| compound | space group | system | method | result |
|---|---|---|---|---|
| BaCaFeN2 | C2/m | - | HSE06 hybrid DFT | calculated VBM–CBM gap 1.7 eV |
| PdSe | P42/m | (120) surface | r2SCAN meta-GGA | surface formation energy 0.7 J/m2 |
| V3Sn | Cmcm | (130) surface | r2SCAN meta-GGA | electron work function 4.1 eV |
| Zr₂TaB₆ | P6/mmm | - | r2SCAN meta-GGA | G-modulus 232 GPa; Young modulus 539 GPa |